Calculated properties

Calculations on Al0.67Sc0.33N with 8.33% cation-site Y doping in the layered-hexagonal (h-BN-type) phase, layers held planar (εxx = εyy = +2% referred to the wurtzite phase's (0001) plane, one SQS realization, Al28Sc16Y4N48) with DFT (LDA) (remark: not checked against measurements) yield an energy above the wurtzite film of 75.4 meV per formula unit.